With a collision-limit estimate on PBE0-D3(BJ) with Lindemann falloff, we obtain for the gas-phase reaction CH3N(CH3)CHCHN(CH3)CH3 → CH3N(CH3)CHCHNCH3 + CH3 (remark: not checked against measurements) a common logarithm of an upper bound to k in s⁻¹ at 300 °C, N2 bath gas at 100 Pa of -1.1. With transition-state theory on PBE0-D3(BJ) with Lindemann falloff, we obtain for the gas-phase reaction Co(Me-amd)2 → Co(Me-amd)(CH3) + CH3NCNCH3 (Me-amd: N,N'-dimethylacetamidinate) (remark: the same calculation in ωB97M-V missed its lab check on main-group rates; the saddle lies below the separated products; a ground state's spin is unsure; a bond opens before this saddle, over an unknown barrier) a common logarithm of an upper bound to k in s⁻¹ at 300 °C, N2 bath gas at 100 Pa of -7.4. Calculations on the gas-phase reaction CHCF → CHC + F with a collision-limit estimate on CCSD(T)//PBE0-D3(BJ) with Lindemann falloff (remark: not checked against measurements) yield a common logarithm of an upper bound to k in s⁻¹ at 300 °C, N2 bath gas at 100 Pa of -34.8. Calculations on the gas-phase reaction Cu(hfac)2 → Cu(CF3C(O)CHCO)(hfac) + CF3 (hfac: hexafluoroacetylacetonate) with a collision-limit estimate on ωB97M(2)//PBE0-D3(BJ) with Lindemann falloff (remark: not checked against measurements) yield a common logarithm of an upper bound to k in s⁻¹ at 300 °C, N2 bath gas at 100 Pa of -3.4. With a collision-limit estimate on CCSD(T)//PBE0-D3(BJ) with Lindemann falloff, we obtain for the gas-phase reaction RhI3 → RhI2 + I (remark: not checked against measurements; a large T1 diagnostic; the program warned about an electronic state; a ground state's spin is unsure; the products need a change of spin) a common logarithm of an upper bound to k in s⁻¹ at 300 °C, N2 bath gas at 100 Pa of -5.2. Calculations on the gas-phase reaction cyclo[CH(SiH3)CHCHCHCH] → cyclo[C(SiH3)CHCHCHCH] + H with a collision-limit estimate on r²SCAN-D4//PBE0-D3(BJ) with Lindemann falloff (remark: not checked against measurements) yield a common logarithm of an upper bound to k in s⁻¹ at 300 °C, N2 bath gas at 100 Pa of -13.0. Calculations on the gas-phase reaction CF2CCHC(CF2)OH → CF2CCHC(CF2)O + H with a collision-limit estimate on ωB97M(2)//PBE0-D3(BJ) with Lindemann falloff (remark: not checked against measurements) yield a common logarithm of an upper bound to k in s⁻¹ at 300 °C, N2 bath gas at 100 Pa of -14.1. With a collision-limit estimate on ωB97M-V//PBE0-D3(BJ) with Lindemann falloff, we obtain for the gas-phase reaction CH3OH → CH2OH + H (remark: not checked against measurements) a common logarithm of an upper bound to k in s⁻¹ at 300 °C, N2 bath gas at 100 Pa of -21.4. Calculations on the gas-phase reaction Ta(CH3)3Cl2 → Ta(CH3)3Cl + Cl with a collision-limit estimate on ωB97M(2)//PBE0-D3(BJ) with Lindemann falloff (remark: not checked against measurements) yield a common logarithm of an upper bound to k in s⁻¹ at 300 °C, N2 bath gas at 100 Pa of -20.5. Calculations on the gas-phase reaction cyclo[C(CH3)(SiI3)CHCHCHCH] → cyclo[C(CH3)(SiI2)CHCHCHCH] + I with a collision-limit estimate on ωB97M-V//PBE0-D3(BJ) with Lindemann falloff (remark: not checked against measurements) yield a common logarithm of an upper bound to k in s⁻¹ at 300 °C, N2 bath gas at 100 Pa of -8.7. Calculations on the gas-phase reaction Zn(C2H5)(acac) → Zn(C2H5) + acac (acac: acetylacetonate) with a collision-limit estimate on CCSD(T)//PBE0-D3(BJ) with Lindemann falloff (remark: not checked against measurements) yield a common logarithm of an upper bound to k in s⁻¹ at 300 °C, N2 bath gas at 100 Pa of -17.9. With a collision-limit estimate on PBE0-D3(BJ) with Lindemann falloff, we obtain for the gas-phase reaction Al(C2H5)2I → Al(C2H5)I + C2H5 (remark: not checked against measurements) a common logarithm of an upper bound to k in s⁻¹ at 300 °C, N2 bath gas at 100 Pa of -6.6. With a collision-limit estimate on ωB97M(2)//PBE0-D3(BJ) with Lindemann falloff, we obtain for the gas-phase reaction TaF3 → TaF2 + F (remark: not checked against measurements; a ground state's spin is unsure; the products need a change of spin) a common logarithm of an upper bound to k in s⁻¹ at 300 °C, N2 bath gas at 100 Pa of -42.6. With a collision-limit estimate on CCSD(T)//PBE0-D3(BJ) with Lindemann falloff, we obtain for the gas-phase reaction Ir(Me-amd)(CO)2 → Ir(CO)2 + Me-amd (Me-amd: N,N'-dimethylacetamidinate) (remark: not checked against measurements; spin-orbit coupling is treated only roughly; the program warned about an electronic state) a common logarithm of an upper bound to k in s⁻¹ at 300 °C, N2 bath gas at 100 Pa of -21.3. Calculations on the gas-phase reaction Al(MeCp)Cl2 → Al(MeCp)Cl + Cl with a collision-limit estimate on ωB97M(2)//PBE0-D3(BJ) with Lindemann falloff (remark: not checked against measurements) yield a common logarithm of an upper bound to k in s⁻¹ at 300 °C, N2 bath gas at 100 Pa of -26.1. Calculations on the gas-phase reaction NH2CH2CH2NH2 → CH2CH2NH2 + NH2 with a collision-limit estimate on r²SCAN-D4//PBE0-D3(BJ) with Lindemann falloff (remark: not checked against measurements) yield a common logarithm of an upper bound to k in s⁻¹ at 300 °C, N2 bath gas at 100 Pa of -10.6. Calculations on the gas-phase reaction Al(CH3CH(CH2)CH3)2I → Al(CH3CH(CH2)CH3)(CH3CHCH2)I + CH3 with a collision-limit estimate on ωB97M-V//PBE0-D3(BJ) with Lindemann falloff (remark: not checked against measurements) yield a common logarithm of an upper bound to k in s⁻¹ at 300 °C, N2 bath gas at 100 Pa of -10.3. Calculations on the gas-phase reaction cyclo[C(CH2CH3)CH2CH2CH2CH2CH] → cyclo[C(CH2CH3)CH2CH2CH2CHCH] + H with a collision-limit estimate on r²SCAN-D4//PBE0-D3(BJ) with Lindemann falloff (remark: not checked against measurements) yield a common logarithm of an upper bound to k in s⁻¹ at 300 °C, N2 bath gas at 100 Pa of -12.1. With a collision-limit estimate on CCSD(T)//PBE0-D3(BJ) with Lindemann falloff, we obtain for the gas-phase reaction cyclo[CH2CH2CH2CHCH] → cyclo[CH2CH2CHCHCH] + H (remark: not checked against measurements) a common logarithm of an upper bound to k in s⁻¹ at 300 °C, N2 bath gas at 100 Pa of -15.3. Calculations on the gas-phase reaction HI → H + I with a collision-limit estimate on r²SCAN-D4//PBE0-D3(BJ) with Lindemann falloff (remark: not checked against measurements) yield a common logarithm of an upper bound to k in s⁻¹ at 300 °C, N2 bath gas at 100 Pa of -19.2. With a collision-limit estimate on ωB97M(2)//PBE0-D3(BJ) with Lindemann falloff, we obtain for the gas-phase reaction Si3H8 → SiH3SiHSiH3 + H (remark: not checked against measurements) a common logarithm of an upper bound to k in s⁻¹ at 300 °C, N2 bath gas at 100 Pa of -16.1. Calculations on the gas-phase reaction RuO4 → RuO3 + O with a collision-limit estimate on r²SCAN-D4//PBE0-D3(BJ) with Lindemann falloff (remark: not checked against measurements; the products need a change of spin) yield a common logarithm of an upper bound to k in s⁻¹ at 300 °C, N2 bath gas at 100 Pa of -25.0. Calculations on the gas-phase reaction MoF3 → MoF2 + F with a collision-limit estimate on CCSD(T)//PBE0-D3(BJ) with Lindemann falloff (remark: not checked against measurements) yield a common logarithm of an upper bound to k in s⁻¹ at 300 °C, N2 bath gas at 100 Pa of -33.4. With a collision-limit estimate on CCSD(T)//PBE0-D3(BJ) with Lindemann falloff, we obtain for the gas-phase reaction RhH(CO)4 → RhH(CO)3 + CO (remark: not checked against measurements) a common logarithm of an upper bound to k in s⁻¹ at 300 °C, N2 bath gas at 100 Pa of 6.2. Calculations on the gas-phase reaction Hf(N(CH3)2)3Cp → Hf(N(CH3)2)2(CH3N)Cp + CH3 with a collision-limit estimate on ωB97M(2)//PBE0-D3(BJ) with Lindemann falloff (remark: not checked against measurements) yield a common logarithm of an upper bound to k in s⁻¹ at 300 °C, N2 bath gas at 100 Pa of -12.1. Calculations on the gas-phase reaction MoOCl → MoCl + O with a collision-limit estimate on CCSD(T)//PBE0-D3(BJ) with Lindemann falloff (remark: not checked against measurements) yield a common logarithm of an upper bound to k in s⁻¹ at 300 °C, N2 bath gas at 100 Pa of -45.4. With a collision-limit estimate on PBE0-D3(BJ) with Lindemann falloff, we obtain for the gas-phase reaction Rh(acac)(cod) → Rh(acac) + cod (acac: acetylacetonate, cod: 1,5-cyclooctadiene) (remark: not checked against measurements; a ground state's spin is unsure) a common logarithm of an upper bound to k in s⁻¹ at 300 °C, N2 bath gas at 100 Pa of -12.8. With a collision-limit estimate on PBE0-D3(BJ) with Lindemann falloff, we obtain for the gas-phase reaction WO2Cl2 → WOCl2 + O (remark: not checked against measurements; a ground state's spin is unsure) a common logarithm of an upper bound to k in s⁻¹ at 300 °C, N2 bath gas at 100 Pa of -42.3. Calculations on the gas-phase reaction cyclo[CH(CH3)CH2CH2CH2CH2] → cyclo[C(CH3)CH2CH2CH2CH2] + H with a collision-limit estimate on ωB97M-V//PBE0-D3(BJ) with Lindemann falloff (remark: not checked against measurements) yield a common logarithm of an upper bound to k in s⁻¹ at 300 °C, N2 bath gas at 100 Pa of -18.2. Calculations on the gas-phase reaction SiH3N(CH3)2 → SiH3NCH3 + CH3 with a collision-limit estimate on ωB97M-V//PBE0-D3(BJ) with Lindemann falloff (remark: not checked against measurements) yield a common logarithm of an upper bound to k in s⁻¹ at 300 °C, N2 bath gas at 100 Pa of -13.0. With a collision-limit estimate on CCSD(T)//PBE0-D3(BJ) with Lindemann falloff, we obtain for the gas-phase reaction CH3C(CH3)2CH3 → CH3C(CH3)CH3 + CH3 (remark: not checked against measurements) a common logarithm of an upper bound to k in s⁻¹ at 300 °C, N2 bath gas at 100 Pa of -12.7. Calculations on the gas-phase reaction SiBr2(CH3)2 → SiBr(CH3)2 + Br with a collision-limit estimate on ωB97M(2)//PBE0-D3(BJ) with Lindemann falloff (remark: not checked against measurements) yield a common logarithm of an upper bound to k in s⁻¹ at 300 °C, N2 bath gas at 100 Pa of -19.8.